First-principles data

formula & space group & method & result \\
\hline
KBaBiUO7 & P21/m & Boltzmann equation in r²SCAN & fractional contribution of intermode tunnelling to κ$_{ph}$ at T = 300 K from the phonon Boltzmann equation in r2SCAN 29.05 %; r2SCAN Boltzmann-transport lattice thermal conductivity anisotropy (highest/lowest direction) at 300 K 1.20; lattice thermal conductivity along the least conductive direction at 300 K (BTE, r2SCAN) 1.31 W/(m·K); mean fractional phonon linewidth at T = 300 K from r²SCAN Boltzmann transport calculations 5.26 %; isotropic average of the lattice thermal conductivity tensor at 300 K (Boltzmann transport, r2SCAN meta-GGA) 1.47 W/(m·K) \\
ZnCo2O4 & R3m & Boltzmann equation in r²SCAN & fractional contribution of intermode tunnelling to κ$_{ph}$ at T = 300 K from the phonon Boltzmann equation in r2SCAN 1.45 %; mean fractional phonon linewidth at T = 300 K from r²SCAN Boltzmann transport calculations 0.90 % \\
Be$_2$BO$_2$(BO$_3$) & Ima2 & Boltzmann equation in r²SCAN & fractional contribution of intermode tunnelling to κ$_{ph}$ at T = 300 K from the phonon Boltzmann equation in r2SCAN 2.00 %; r2SCAN Boltzmann-transport lattice thermal conductivity anisotropy (highest/lowest direction) at 300 K 2.89; lattice thermal conductivity along the least conductive direction at 300 K (BTE, r2SCAN) 9.84 W/(m·K); mean fractional phonon linewidth at T = 300 K from r²SCAN Boltzmann transport calculations 1.50 %; avg. lattice thermal conductivity (LTC) at 300 K with the r2SCAN meta-GGA 19.1 W/(m·K) \\
BeSeO$_4$ (beryllium selenate) & C222$_1$ & Boltzmann equation in r²SCAN+rVV10 & fractional contribution of intermode tunnelling to κ$_{ph}$ at T = 300 K from the phonon Boltzmann equation in r2SCAN 3.17 %; r2SCAN Boltzmann-transport lattice thermal conductivity anisotropy (highest/lowest direction) at 300 K 1.43; lattice thermal conductivity along the least conductive direction at 300 K (BTE, r2SCAN) 6.12 W/(m·K); mean fractional phonon linewidth at T = 300 K from r²SCAN Boltzmann transport calculations 1.55 %; mean phonon thermal conductivity κ$_{ph}$ at 300 K calculated using r2SCAN with van der Waals corrections 7.2 W/(m·K) \\
Ga2AlN3 & Imm2 & Boltzmann equation in r²SCAN & fractional contribution of intermode tunnelling to κ$_{ph}$ at T = 300 K from the phonon Boltzmann equation in r2SCAN 0.07 %; r2SCAN Boltzmann-transport lattice thermal conductivity anisotropy (highest/lowest direction) at 300 K 1.31; lattice thermal conductivity along the least conductive direction at 300 K (BTE, r2SCAN) 114.26 W/(m·K); mean fractional phonon linewidth at T = 300 K from r²SCAN Boltzmann transport calculations 0.33 %; avg. lattice thermal conductivity (LTC) at 300 K with the r2SCAN meta-GGA 127.0 W/(m·K) \\
Al2WSiON4 & P3m1 & Boltzmann equation in r²SCAN+rVV10 & fractional contribution of intermode tunnelling to κ$_{ph}$ at T = 300 K from the phonon Boltzmann equation in r2SCAN 0.27 %; r2SCAN+rVV10 anisotropy ratio (max/min) of the lattice thermal conductivity at 300 K 18.3; lattice thermal conductivity along the least conductive direction at 300 K (BTE, r2SCAN) 3.93 W/(m·K); average frequency-normalised phonon broadening at 300 K from r2SCAN including dispersion interactions 0.5 %; isotropic average of the lattice thermal conductivity tensor at 300 K (Boltzmann transport, r2SCAN meta-GGA) 49.31 W/(m·K) \\
AgScTe2 & C2/m & Boltzmann equation in r²SCAN & fractional contribution of intermode tunnelling to κ$_{ph}$ at T = 300 K from the phonon Boltzmann equation in r2SCAN 13.27 %; r2SCAN Boltzmann-transport lattice thermal conductivity anisotropy (highest/lowest direction) at 300 K 1.48; lattice thermal conductivity along the least conductive direction at 300 K (BTE, r2SCAN) 0.90 W/(m·K); mean fractional phonon linewidth at T = 300 K from r²SCAN Boltzmann transport calculations 6.56 %; isotropic average of the lattice thermal conductivity tensor at 300 K (Boltzmann transport, r2SCAN meta-GGA) 1.16 W/(m·K) \\
LaY$_3$Rh$_3$PtSbTe$_3$ & R3m & Boltzmann equation in r²SCAN+rVV10 & fractional contribution of intermode tunnelling to κ$_{ph}$ at T = 300 K from the phonon Boltzmann equation in r2SCAN 4.31 %; r2SCAN Boltzmann-transport lattice thermal conductivity anisotropy (highest/lowest direction) at 300 K 1.86; lattice thermal conductivity along the least conductive direction at 300 K (BTE, r2SCAN) 1.95 W/(m·K); mean fractional phonon linewidth at T = 300 K from r²SCAN Boltzmann transport calculations 0.99 %; isotropic average of the lattice thermal conductivity tensor at 300 K (Boltzmann transport, r2SCAN meta-GGA) 3.07 W/(m·K) \\
Cd2AsI & Pmc21 & Boltzmann equation in r²SCAN+rVV10 & fractional contribution of intermode tunnelling to κ$_{ph}$ at T = 300 K from the phonon Boltzmann equation in r2SCAN 12.08 %; r2SCAN Boltzmann-transport lattice thermal conductivity anisotropy (highest/lowest direction) at 300 K 1.60; lattice thermal conductivity along the least conductive direction at 300 K (BTE, r2SCAN) 0.58 W/(m·K); mean fractional phonon linewidth at T = 300 K from r²SCAN Boltzmann transport calculations 5.61 %; mean phonon thermal conductivity κ$_{ph}$ at 300 K calculated using r2SCAN with van der Waals corrections 0.76 W/(m·K) \\
SrZn$_2$(AsO$_4$)$_2$ & P2$_1$/c & Boltzmann equation in r²SCAN & fractional contribution of intermode tunnelling to κ$_{ph}$ at T = 300 K from the phonon Boltzmann equation in r2SCAN 30.30 %; mean relative phonon linewidth at 300 K (r2SCAN) 3.6 % \\
LiMoO2 & P-1 & Boltzmann equation in r²SCAN & fractional contribution of intermode tunnelling to κ$_{ph}$ at T = 300 K from the phonon Boltzmann equation in r2SCAN 8.04 %; r2SCAN Boltzmann-transport lattice thermal conductivity anisotropy (highest/lowest direction) at 300 K 2.57; lattice thermal conductivity along the least conductive direction at 300 K (BTE, r2SCAN) 3.73 W/(m·K); mean fractional phonon linewidth at T = 300 K from r²SCAN Boltzmann transport calculations 3.26 %; isotropic average of the lattice thermal conductivity tensor at 300 K (Boltzmann transport, r2SCAN meta-GGA) 7.13 W/(m·K) \\
Ba$_8$AgP$_5$ & P2$_1$/m & Boltzmann equation in r²SCAN+rVV10 & fractional contribution of intermode tunnelling to κ$_{ph}$ at T = 300 K from the phonon Boltzmann equation in r2SCAN 28.00 %; r2SCAN Boltzmann-transport lattice thermal conductivity anisotropy (highest/lowest direction) at 300 K 1.81; lattice thermal conductivity along the least conductive direction at 300 K (BTE, r2SCAN) 0.52 W/(m·K); mean fractional phonon linewidth at T = 300 K from r²SCAN Boltzmann transport calculations 3.50 %; mean phonon thermal conductivity κ$_{ph}$ at 300 K calculated using r2SCAN with van der Waals corrections 0.70 W/(m·K) \\